Calculated properties

r²SCAN predicts that Al3PdTi2 (#166) has an average volume per atom of 15.8 A^3/atom.
GGA-PBEsol gives AlCu2Ag (#139) an average volume per atom of 13.4 A^3/atom.
r²SCAN gives CoCr2 (#227) (-1.5% biaxial strain in the (111) plane) an average volume per atom of 11.0 A^3/atom.
GGA-PBEsol predicts that Zn3CdBe3Te7 (#160) has an average volume per atom of 26.2 A^3/atom.